Within VASP (PBEsol with hybrid band edges), a 4H-SiC crystal grown in hydrogen (10^−1 bar, 1300 °C, anion share 1) with Al incorporated at 10^17.2 cm⁻³ (remark: hydrogen from H2 or its compound with the anion, whichever gives it the lower chemical potential) is found to have a log10 of the free hole concentration p in cm⁻³ of 15.38, a log10 of the compensating charge density in e/cm³ of 12.66 and a dopant supersaturation of -0.934 eV.